Computed values

According to GFN1-xTB (tight binding), monoclinic MoZrS4 (#8) (remark: doubtful: it relaxed to a cell whose proportions differ from the given one's by over 8%) has a lowest optical phonon at the zone centre (negative if imaginary) of 96.84 cm⁻¹.
According to PBEsol, a freestanding sheet of C (+4% in-plane uniaxial strain perpendicular to the shortest lattice vector, other dimensions fixed) has a lowest optical phonon at the zone centre (negative if imaginary) of 874.8 cm⁻¹.